First-principles data

Task: estimate the HSE06+D3 result for C₂H₆Cl₅SeTa (Cmc2₁) ((001)-plane biaxial strain: +1%).
Answer: lattice constant a 8.250 Å, lattice constant b 12.22 Å, lattice constant c 10.85 Å, density 2.837 g/cm³, mean distance to the nearest neighbour 1.633 Å and shortest distance from Cl to its first shell of neighbours 2.288 Å